## Cu2CdO4 (space group P42/mmc)
r²SCAN+U results
shear modulus μ: 24 GPa
E-modulus: 67 GPa

## monoclinic Cu2CdGeSe3S (space group Cm, monoclinic)
r2SCAN meta-GGA results
magnetic moment: 0.0 μB/atom

## RbSbSiO5 (space group Pna21)
r2SCAN meta-GGA results
K_0: 101 GPa

## tetragonal Cu2Sc2O2SeS (space group P4mm, tetragonal)
r2SCAN meta-GGA results
density ρ: 5.29 g/cm3
energy relative to the most stable decomposition products: 92 meV per atom
cohesive energy of the solid: 5.42 eV atom⁻¹

## BHSe (space group Pnnm)
HSE06+D3 results
magnetic moment: 0.0 μB/atom

## rhombohedral ordered Hf0.5Ti0.5SnO3 (space group R3, rhombohedral)
a fit to the RPA's screening (on r²SCAN's bands) results
screening wave vector: 1.25 Å⁻¹

## tetragonal V4O5 (space group I4/m, tetragonal), double counting: following, bands: pbesol, kelvin: 600
PBEsol+DMFT at 600 K results
relative resistivity variation (assumed scattering rate 1/τ → 0.1/τ): 7 %
S²σ (paramagnetic, DMFT, T = 600 K): 6.0 μW/(cm K²)
electronic contribution to the thermal conductivity of the paramagnetic phase at 600 K (DMFT): 3.6 W/mK

## MnAg3 (space group P4/mmm), (103) surface
r2SCAN meta-GGA results
work function: 4.3 eV